Calculated properties

| crystal | system | theory | remark | initial-state In 1s core-level shift (CLS) from the mean In binding energy in the defect-free film [eV] | ΔEB(In 1s, initial state) with respect to the same site in the defect-free cell [eV] |
|---|---|---|---|---|---|
| amorphous InGaZnO4 | In atom (bonded to 6 O; 4.00 Å from the defect) at an O vacancy holding one H (charge -1; as H on metal; the missing O was bonded to 2 Ga and 1 Zn; nearest metals Ga at 1.6 Å, Zn at 1.6 Å, Ga at 1.9 Å, Zn at 3.6 Å and Ga at 3.8 Å) | r2SCAN | not checked against measurements; a learned potential made the glass; metals trap two of the electrons, and in HSE06 such forms are almost never as stable as charge +1; includes a lasting rearrangement of the glass; without the cell's charged background, about 0.2 eV higher per unit of positive charge; with the core hole its sign may differ | -0.15 | 0.01 |